Calculated properties

[rev-vdW-DF2] HF adsorbed on O-precovered Ru(0001) with 11.8 O atoms per nm², lateral cell area: 1.02 nm²: F-H bond length within the adsorbate = 0.94 Å